Computed values

With Boltzmann transport with scattering in proportion to the density of states (r²SCAN's bands fitted to HSE06's, with spin-orbit coupling), we obtain for Lu3Au3Sb4 (I-43d) (temperature: 300, bands: hse06, doping: 19) a Seebeck coefficient at 300 K and an electron concentration of 10¹⁹ cm⁻³ (scattering rate proportional to the DOS) of -201 μV K⁻¹ and a p-type Seebeck coefficient S (10¹⁹ cm⁻³, 300 K, DOS-proportional scattering) of 337 μV K⁻¹.